Simulation summary

When Cd on In's site in InAlP2 (P-4m2) is calculated with DD-RSH-CAM (remark: this charge state isn't settled), the shortest Cd–P separation, defect charge 0 is 2.53 angstrom, the off-center displacement of Cd (charge state 0) is 0.06 angstrom, the shortest Cd–P separation, defect charge -1 is 2.55 angstrom and the off-center displacement of Cd (charge state -1) is 0.00 angstrom.
We ran r2SCAN on an O atom (bonded to 1 In and 2 Ga at 1.82 to 2.18 Å) in a-In-Ga-O (cation ratio In:Ga = 1:2) (pristine, quenched model 8) (remark: such values missed their lab check; a learned potential made the glass) and found that its ¹⁷O NMR quadrupolar coupling parameter C_Q is 6.07 MHz and its EFG asymmetry parameter η is 0.15.
When the reaction PH3(g) → PH2* + H* (dissociative adsorption; PH2 goes to the Ga atom and H to the As atom) at two bonded surface atoms (bare Ga and bare As) on GaAs (111)A (clean, 2x2 reconstruction) (periodic surface cell, 1.66 nm²) is calculated with HSE06-D3(BJ)//r2SCAN+rVV10 (remark: r2SCAN+rVV10 missed its lab check on barriers), the activation energy from the adsorbed state is 1.26 eV, the transition-state energy relative to the separated reactants is 0.63 eV and the reverse activation energy is 1.04 eV.
When the etch step F2(g) → F (on a further Ge) + F (on the site's own Ge), with none of the surface's bonds parted, though Si-Ge is stretched to 2.9 Å (the first reaction of F2 near the Ge-Si dimer bond of (*Ge)2(*SiF)GeF) on Si0.5Ge0.5(100) (2×1) reconstruction with one F on each atom of the dimers (1.22 nm^2 surface supercell) is calculated with r2SCAN+rVV10 (remark: a structure isn't fully relaxed; its electronic state is in doubt; one random arrangement of the alloy), the ΔZPE of reaction (separated reactants → product) is 0.03 eV.
When gaseous GaCl3(NMe3) (name: trichloro(trimethylamine)gallium) is calculated with binary-encounter-Bethe (BEB) theory on G0W0 levels//ωB97X-D3(BJ) (remark: not checked against measurements), the total electron impact ionisation cross-section at 12 eV is 0.459 Å², the total electron impact ionisation cross-section at 15 eV is 3.07 Å², the total electron impact ionisation cross-section at 20 eV is 8.45 Å², the total electron impact ionisation cross-section at 30 eV is 16.0 Å², the total electron impact ionisation cross-section at 50 eV is 22.2 Å² and the total electron impact ionisation cross-section at 70 eV is 23.5 Å².
We ran HISS on a nitrogen interstitial neighboring germanium on a lattice site (N_{i}–Ge_{Si}) in diamond cubic Si (Fd-3m) (spin-polarized, total moment 1 μB at charge state 0 and 0 μB at charge state -1, not the lowest-energy structure but a metastable one at charge state -1) (remark: such values missed their lab check) and found that its structural relaxation energy of the q = 0 state from the atomic positions of the q = -1 state is 0.30 eV, its Huang–Rhys factor S for relaxation in charge state 0 from the geometry of charge state -1 is 14, its energy of the effective phonon mode at charge 0, 1D configuration coordinate for the 0/-1 transition is 21 meV, its structural relaxation energy of the q = -1 state from the atomic positions of the q = 0 state is 0.17 eV, its Huang–Rhys factor S for relaxation in charge state -1 from the geometry of charge state 0 is 9.8 and its energy of the effective phonon mode at charge -1, 1D configuration coordinate for the 0/-1 transition is 17 meV.
We ran r2SCAN on a Zn atom (bonded to 5 O; to 4 O without the defect; 2.64 Å from the defect) at interstitial H (charge -1; as a hydroxyl; nearest metals Zn at 2.5 Å, Zn at 2.6 Å, Zn at 2.6 Å, Zn at 2.7 Å and In at 2.7 Å) in a-In-Zn-O (cation ratio In:Zn = 1:5) (remark: not checked against measurements; a learned potential made the glass; it may ionize in a larger cell; metals trap two of the electrons, and in HSE06 such forms are almost never as stable as charge +1; includes a lasting rearrangement of the glass; without the cell's charged background, about 0.2 eV higher per unit of positive charge; with the core hole its sign may differ) and found that its Zn 1s XPS binding energy shift (initial-state approximation) referenced to the mean of all Zn sites in the defect-free film is -0.23 eV and its initial-state chemical shift of the Zn 1s XPS binding energy from the same atom's defect-free value is -0.08 eV.
When an O atom (bonded to 3 Ga; 3.60 Å from the defect) at interstitial H (charge +1; as a hydroxyl; nearest metals Ga at 2.4 Å, Ga at 2.4 Å, Ga at 2.6 Å, Ga at 2.9 Å and Ga at 2.9 Å) in a-Ga-Zn-O (cation ratio Ga:Zn = 2:1) is calculated with HSE06 on r2SCAN geometries (remark: such values missed their lab check; a learned potential made the glass; includes a lasting rearrangement of the glass), the ¹⁷O NMR quadrupolar coupling parameter C_Q is 4.00 MHz.
We ran r2SCAN on a zinc atom occupying a tin lattice site neighboring a niobium atom occupying a tin lattice site (Zn_{Sn}–Nb_{Sn}) in rutile SnO2 (P4_2/mnm) (lowest-energy configuration for each charge state) (remark: not checked against measurements) and found that its lowest principal elastic dipole moment at charge -1 and E_F = E_v (positive sign: defect expands the lattice) is -3.1 eV, its middle of the three eigenvalues of the elastic dipole P, charge state q = -1, Fermi level pinned at the VBM, P > 0 for expansion is -2.1 eV and its P_max(q = -1, E_F = E_VBM), largest eigenvalue of the elastic dipole tensor (positive = expansion) is 2.1 eV.
We ran RPBE on rescaled PBEsol geometries on triangular Rh islands of 10 atoms on the (111) surface of Rh (Fm-3m) (no reconstruction, monatomic height, on regular lattice sites, (6×6) surface cell, bounded by A-type (square microfacet) and B-type (triangular microfacet) steps, respectively) (remark: not checked against measurements; includes the corners and the periodic images) and found that its E(A-step island) − E(B-step island) is 506 meV and its excess energy of the island bounded by A steps over that bounded by B steps, per atomic spacing of total edge length is 37.7 meV.
We ran RPBE on r2SCAN geometries on a primary Te recoil in Sb2Te3 (tetradymite, 3 Sb neighbours, 140 atoms, 0 K, r2SCAN+rVV10 lattice, kick ~3° from a bond line, directed toward the bonded atom, 3° off the nearest bond, θ = 53° from c, impact parameter 0.2 Å at the Sb atom 3.0 Å downstream, one simulation after a 35.7 eV kick) (remark: not checked against measurements; may depend on the cell's size, as an interstitial ended nearer an image of its vacancy; a replacement chain ran right across the periodic cell, so a large crystal's damage may differ) and found that its total formation energy of the relaxed residual defects is 4.26 eV.
When SiH3CH3 adsorbed on silicon-terminated NbSi2(10-12) after deposition of 13.7 at./nm² of silicon (cell cross-section 1.53 nm^2) is calculated with RPBE//rev-vdW-DF2 (remark: the same calculation in rev-vdW-DF2 missed its lab check on clean surfaces; the layer has a lower arrangement that the search missed; it binds differently on the clean surface), the shift in adsorption energy vs. the clean surface (positive if weaker) is 0.33 eV.
We ran HSE06 ΔSCF on r2SCAN+rVV10 geometries on a C atom (bonded to H and 2 C; one of 5 alike) of intact adsorbed aniline on a-Si3N4 with 4.3 F/nm² and 4.3 NH/nm² (θ = 0.86 nm⁻²) (remark: not checked against measurements; one small patch, and a learned potential made the glass; the surface is metastable, as it has a lower form) and found that its core-level C 1s binding-energy shift relative to C bonded to H and 2 C in gaseous aniline, a mean over 5 such atoms is 0.03 eV.
We ran harmonic transition-state theory on optB88-vdW//rev-vdW-DF2 on the reaction SiH2I2* → SiHI2* + H* on Ru/Si-terminated CsCl-type RuSi(110) precovered with 7.2 Cl per nm² (0.97 nm² cell) (remark: the same calculation in rev-vdW-DF2 missed its lab check on clean surfaces' barriers; the layer rearranges into a higher form than its reference, and a lower one may exist; an adsorbed state may be short-lived; the surface itself rearranges) and found that its log10(k_f/s⁻¹) at 200 °C is 1.8, its log10(k_f/s⁻¹) at 300 °C is 3.7 and its log10(k_f/s⁻¹) at 400 °C is 5.1.
When Au on Al's site in PtAl2 (Fm-3m) (rich limits set by the pure elements or spontaneous vacancies, ignoring other compounds) is calculated with optB86b-vdW on r2SCAN geometries (remark: not checked against measurements), the heat of solution of bulk gold at the Pt-rich limit is -0.01 eV and the heat of solution of bulk gold at the Al-rich limit is 1.32 eV.
We ran r2SCAN on an O atom (bonded to 1 In and 3 Zn; 3.46 Å from the defect) at an O vacancy (charge +2; the missing O was bonded to 4 Zn; nearest metals Zn at 1.5 Å, Zn at 1.9 Å, Zn at 2.8 Å, Zn at 2.9 Å and Zn at 3.0 Å) in a-In-Zn-O (cation ratio In:Zn = 1:3) (remark: not checked against measurements; a learned potential made the glass; includes a lasting rearrangement of the glass; without the cell's charged background, about 0.2 eV higher per unit of positive charge; with the core hole its sign may differ) and found that its O 1s XPS binding energy shift (initial-state approximation) referenced to the mean of all O sites in the defect-free film is -0.06 eV and its initial-state chemical shift of the O 1s XPS binding energy from the same atom's defect-free value is -0.06 eV.
We ran r2SCAN-D4//ωB97X-D3(BJ) on the gas-phase abstraction NbH3Cp2 + NH2 → NbH2Cp2 + NH3 (remark: the same calculation in ωB97M-V missed its lab check on transition metals' reaction enthalpies) and found that its molar reaction enthalpy Δ_rH at T = 298 K is -176.9 kJ mol⁻¹.
We ran r2SCAN+rVV10 on a silver atom occupying an aluminum lattice site (Ag_{Al}) in Al4Sb3As (P-43m) (chemically ordered alloy) (remark: this charge state isn't settled) and found that its shortest Ag–As separation, defect charge 0 is 2.53 angstrom and its off-center displacement of Ag (charge state 0) is 0.16 angstrom.
We ran ωB97M-V/C-PCM//B3LYP-D4 on the aqueous TaO(OH)2-OTaO(OH)2 + H3PO4 reaction (Ta–O cleavage, Ta2O5 cluster model) (+4 explicit H₂O, c(etchant) = 1 mol/L, metal first coordinates the entering group, alternative to the most favorable path found) (remark: this method missed its lab check; the vibrations don't confirm a saddle; the metal has fewer neighbors than in many solids, so may react far more easily than its film; the metal may hold too few waters; ωB97M-V's barriers on metals are below measured ones; forms with a further bridge, which can be much lower, were left out) and found that its Gibbs free energy barrier at 25 °C (largest rise from the reactants or any preceding minimum) is 74.0 kJ mol⁻¹.
We ran HSE06 on r2SCAN geometries on a Zn atom (bonded to 4 O; 1.98 Å from the defect) at an O vacancy (charge +2; the missing O was bonded to 1 In, 1 Ga and 1 Zn; nearest metals Ga at 1.9 Å, Zn at 2.0 Å, In at 2.6 Å, Ga at 3.3 Å and Ga at 3.3 Å) in amorphous In-Ga-Zn oxide (In:Ga:Zn = 2:1:2) (remark: such values missed their lab check; a learned potential made the glass; includes a lasting rearrangement of the glass) and found that its QCC C_Q for Zn-67 is -14.1 MHz.
When a single Au adatom at a B step (with a triangular microfacet) of Zr(0001) is calculated with transition-state theory on r2SCAN+rVV10 with PBEsol's prefactor (remark: this method missed its lab check on barriers; the slab's magnetism may be an artefact; the prefactor is assumed, and may be tenfold off), the step-edge exchange rate per path for adatom descent at 25 °C is 57000 s⁻¹, the step-edge exchange rate per path for adatom descent at 100 °C is 1.7e+06 s⁻¹, the step-edge exchange rate per path for adatom descent at 250 °C is 8.4e+07 s⁻¹ and the step-edge exchange rate per path for adatom descent at 400 °C is 7.2e+08 s⁻¹.
When ZnInGaO4 (R3m) (site disorder neglected) is calculated with r2SCAN + Boltzmann transport (3- and 4-phonon and isotope scattering) (remark: not checked against measurements; the real, disordered material conducts heat much less well), the κ_L ∥ c at 300 K is 17.3 W m-1 K-1.
When hydrogen-occupied oxygen vacancy (one H) in a-In-Si-Zn-O, metal atomic ratio In:Si:Zn = 3:1:2 (site-averaged, Fermi level at the conduction band minimum (n-type limit), ½O2 and ½H2 references) is calculated with HSE06 (remark: a learned potential made the glass; not checked against measurements), the formation energy in charge state +1 is 2.95 eV.
When one N2 molecule in GeSe2 (amorphous) (min.-energy site, 1 cell, d(center–nearest atom) = 3.28 Å in pristine glass, min. contact d(N···Se) = 3.33 Å) is calculated with r2SCAN+rVV10 (remark: not checked against measurements; a learned potential made the glass), the solution energy E_sol (gas-phase reference, negative = bound) is -0.15 eV and the ΔZPE of dissolution is 0.03 eV.